HSE06 gives monoclinic Tl₂NpI₂Br₄ (space group C2/m) a computed min. direct gap of 2.60 eV.
HSE06 gives monoclinic TbDyI₆ (space group C2) (remark: 4f levels left out) a computed min. direct gap of 3.51 eV, a computed SOC-corrected band gap of 3.18 eV and a computed direct band gap with SOC of 3.37 eV.
HSE06 predicts that monoclinic Cs₅BiMo₄O₁₆ (space group C2/c) has a computed min. direct gap of 4.87 eV, a computed SOC-corrected band gap of 4.37 eV and a computed direct band gap with SOC of 4.38 eV.
HSE06 predicts that Li2PbSiSe2S2 (space group C2) has a computed min. direct gap of 2.72 eV, a computed SOC-corrected band gap of 1.76 eV and a computed direct band gap with SOC of 1.93 eV.
r²SCAN+U predicts that TlSrCeCl6 (space group P-31c) has a computed min. direct gap of 2.16 eV and a computed SOC-corrected band gap of 2.07 eV.
r²SCAN+U gives tetragonal Na₂CoP₂O₇ a computed min. direct gap of 4.18 eV.
HSE06 gives tetragonal Ag₂HgCl₄ (space group I4̄2m) a computed min. direct gap of 2.54 eV, a computed SOC-corrected band gap of 2.49 eV and a computed direct band gap with SOC of 2.49 eV.
HSE06 gives monoclinic Li₄NiOsO₆ (space group C2) a computed min. direct gap of 0.64 eV.
HSE06 predicts that monoclinic KNa₂PbF₈ (space group P2/m) has a computed min. direct gap of 4.45 eV and a computed SOC-corrected band gap of 4.43 eV.
HSE06 predicts that monoclinic NaMg₃(HAsO₄)₂(AsO₄) (space group C2/c) has a computed min. direct gap of 5.75 eV and a computed SOC-corrected band gap of 5.69 eV.
r²SCAN gives orthorhombic SrGdO(BO₃) (space group Pnma) a computed min. direct gap of 4.53 eV.
HSE06 predicts that tetragonal CuBe₂GaSe₄ (space group I4̄2m) has a computed min. direct gap of 2.82 eV and a computed SOC-corrected band gap of 2.71 eV.